## NiMnLaSi<sub>2</sub> (I-4m2, No. 119)
DFT-r2SCAN results
mean interband ε2 from 800 to 2500 nm: 19

## Sr2Zn2Ge (C2/m)
DFT-r2SCAN results
mean interband ε2 from 800 to 2500 nm: 22

## GaCuTi<sub>4</sub>N<sub>2</sub> (P-6m2, No. 187)
DFT-r2SCAN results
mean interband ε2 from 800 to 2500 nm: 37

## SnSc<sub>2</sub>As (Cmcm, No. 63)
DFT-r2SCAN results
mean interband ε2 from 800 to 2500 nm: 15

## Bi<sub>2</sub>Au<sub>3</sub>Mg<sub>8</sub> (Cmmm, No. 65)
DFT-r2SCAN results
mean interband ε2 from 800 to 2500 nm: 29

## AlCuNiZr (P6<sub>3</sub>mc, No. 186)
DFT-r2SCAN results
mean interband ε2 from 800 to 2500 nm: 26

## Pd<sub>8</sub>Si<sub>2</sub>Sb (C2/m, No. 12)
DFT-r2SCAN results
mean interband ε2 from 800 to 2500 nm: 27

## Rh<sub>3</sub>Mg<sub>3</sub>Sc (Cmmm, No. 65)
DFT-r2SCAN results
mean interband ε2 from 800 to 2500 nm: 22

## Pd<sub>5</sub>Mg<sub>2</sub>Te (Pbam, No. 55)
DFT-r2SCAN results
mean interband ε2 from 800 to 2500 nm: 32

## AlZn<sub>2</sub>CaSi (Imm2, No. 44)
DFT-r2SCAN results
mean interband ε2 from 800 to 2500 nm: 15

## SnAlPt<sub>6</sub> (P4/mmm, No. 123)
DFT-r2SCAN results
mean interband ε2 from 800 to 2500 nm: 24

## Zr2FeGe2 (P4/mbm)
DFT-r2SCAN results
mean interband ε2 from 800 to 2500 nm: 33